formula & symmetry & functional & ΔHf [eV/atom] \\
\hline
Cr2Ni3Pt3 & Pmmm, orthorhombic & r2SCAN & -0.20 \\